Sc2FeZn4Ge2 (I4/mmm, #139), AFM stacking of FM (110) layers
functional: DFT-HSE06
calculated band-gap energy: 0.0 eV

KLaSn2O6 (I-42m), +2% biaxial strain in the (001) plane
functional: HSE06@PBE
calculated band-gap energy: 3.0 eV

KCo2S2 (I4/mmm, #139)
functional: HSEsol
calculated band-gap energy: 0.0 eV

Y4AuAsSe2 (P2/m, #10), +0.8% uniaxial strain parallel to [010]
functional: DFT-r2SCAN
calculated band-gap energy: 0.0 eV

Cs2H2Te (C2/c, #15)
functional: DFT-HSE06
calculated band-gap energy: 3.5 eV

Pb5S2SeTe2 (I4mm, #107), pressurized to 2 GPa
functional: DFT-PBEsol
remark: doubtful: the gap is so narrow that the bands may be crossed or inverted
calculated band-gap energy: 0.1 eV

CaGa (Pnma, #62)
functional: optPBE-vdW
calculated band-gap energy: 0.0 eV

Sr3TiGeO7 (I4mm, #107), using the Sr3TiSnO7 cell parameters
functional: DFT-r2SCAN
calculated band-gap energy: 2.1 eV

LuScSi (I4/mmm, #139)
functional: rMS-RPBEl
calculated band-gap energy: 0.0 eV

Sc4IrCo (P4/mmm, #123)
functional: DFT (LDA)
calculated band-gap energy: 0.0 eV

zinc thiogallate (P-3m1, #164), pressurized to 8 GPa
functional: vdW-DF3-opt1
calculated band-gap energy: 0.9 eV

TiTa4Co5 (P4/mmm, #123)
functional: optB88-vdW
calculated band-gap energy: 0.0 eV

MgPbSSe (R3m, #160), +2.4% uniaxial strain parallel to [0001]
functional: HSE06@PBE
calculated band-gap energy: 1.1 eV

Hf3Ti5Zn2 (Amm2, #38)
functional: PBEsol+DMFT
calculated band-gap energy: 0.0 eV

PbSbAsO6 (P312, #149), using the BaSbAsO6 cell parameters
functional: DD-RSH-CAM
calculated band-gap energy: 4.8 eV

Cu2Ga4S6IBr (P1, #1), pressurized to 4.5 GPa
functional: GLLB-SC
calculated band-gap energy: 2.5 eV